Simulation summary

Calculations on SrCa2YTe4 (P2/m) with r2SCAN yield an elastic Debye temperature θ_D of 244.4 K.